First-principles data

With LAK, we obtain for a neutral Ca vacancy in CaGeO3 (R-3) (40-atom cell) a net spin magnetic moment per cell of 2 μ_B and a largest local spin magnetic moment μ<sub>spin</sub> of 0.348 μ_B. With r2SCAN, we obtain for the neutral S vacancy (site 3 of 3) in Ca<sub>2</sub>SnS<sub>4</sub> (Ama2, no. 40) (28-atom supercell, referenced to the pure elements) a formation enthalpy of 1.4 eV. With SOGGA, we obtain for CuB2C8N8 (C2/m) a magnetic moment per atom of 0.1 Bohr magnetons per atom. Calculations on the (110) surface of PdTl2F6 (Fm-3m) (12.1 Å film) with HSE03 yield an electron affinity χ of 4.8 eV.